NaFe2Al3O9 (P-3) by r2SCAN → enthalpy of formation -2.40 eV/atom